DFT results

When cubic SnCd3(331) [Pm-3m] is calculated with r²SCAN, the workfunction is 4.01 eV.

When the (11-20) surface of Co5Si [P-3m1] is calculated with r²SCAN, the workfunction is 4.88 eV.

We ran r²SCAN on tetragonal Hg2Pt(100) [P4/mmm] and found that its workfunction is 4.36 eV.

We ran r²SCAN on monoclinic IrCoSi2(111) [P21/m] (no spin) and found that its workfunction is 4.77 eV.

When orthorhombic W2ScB4(015) [Immm] is calculated with r²SCAN, the workfunction is 4.48 eV.

We ran PBEsol on hexagonal Ga2Rh3Ca(21-30) [P6/mmm] and found that its workfunction is 3.80 eV.

We ran r²SCAN on monoclinic Ta8Na3N12(001) [C2/m] and found that its workfunction is 2.65 eV.

When tetragonal TiCrN2(101) [I41/amd] is calculated with r²SCAN, the workfunction is 3.44 eV.

When orthorhombic GaMo2N(010) [Cmcm] is calculated with r²SCAN, the workfunction is 4.46 eV.

When cubic Sc3CSb(110) [Pm-3m] is calculated with r2SCAN+rVV10, the workfunction is 2.87 eV.

We ran r²SCAN on trigonal Rh5La6(10-10) [P-31m] and found that its workfunction is 2.47 eV.

When monoclinic RhLa3C4(111) [C2/m] is calculated with r2SCAN+rVV10, the workfunction is 2.78 eV.

We ran PBEsol on trigonal Sn5Mg2Te8(0001) [P-3m1] and found that its workfunction is 5.95 eV.

When monoclinic PtNiSi2(11-1) [P21/m] (no spin) is calculated with r²SCAN, the workfunction is 4.90 eV.

When the (0001) surface of Hf6Ta3Sn4C6 [P-3m1] is calculated with LDA, the workfunction is 5.14 eV.

We ran r²SCAN on hexagonal TaTi2CsS6(11-20) [P63/mcm] and found that its workfunction is 4.53 eV.

When FeB-type MnB(110) [Pnma] is calculated with r²SCAN, the workfunction is 4.50 eV.

We ran r²SCAN on rhombohedral Os5Ti4Ge(0001) [R-3m] and found that its workfunction is 4.61 eV.

When orthorhombic BeW4B4(111) [Cmcm] is calculated with r²SCAN, the workfunction is 4.74 eV.

We ran r²SCAN on hexagonal HfScHo2B8(11-28) [P6/mmm] and found that its workfunction is 3.44 eV.

We ran r²SCAN on orthorhombic Au5Cu2Ni(041) [Pbam] (no spin) and found that its workfunction is 5.07 eV.

We ran r²SCAN on rhombohedral Mo6LaTe8(11-20) [R-3] and found that its workfunction is 5.01 eV.

We ran r²SCAN on B2 RuSc(211) and found that its workfunction is 3.70 eV.

We ran r²SCAN on the (20-1) surface of Sc4SnO [C2/c] and found that its workfunction is 3.81 eV.

When tetragonal Ir4Y5Ge10(110) [P4/mbm] is calculated with r²SCAN, the workfunction is 3.48 eV.

We ran r²SCAN on orthorhombic Ni4ScSi(130) [Cmmm] (no spin) and found that its workfunction is 4.51 eV.

We ran r²SCAN on tetragonal Au2RuTi2(110) [I4/mmm] and found that its workfunction is 4.59 eV.

We ran r²SCAN on orthorhombic Sn4RhSm4(010) [Pnma] and found that its workfunction is 3.64 eV.

When the (101) surface of Zr2Au3Al4 [Cmce] is calculated with r²SCAN, the workfunction is 4.38 eV.

We ran r2SCAN+rVV10 on cubic IrMg(110) [Pm-3m] and found that its workfunction is 4.15 eV.

When monoclinic NbSnS2(100) [P21/c] is calculated with r2SCAN+rVV10, the workfunction is 6.21 eV.

We ran r²SCAN on rhombohedral Re3TaSc2(11-20) [R-3m] and found that its workfunction is 4.03 eV.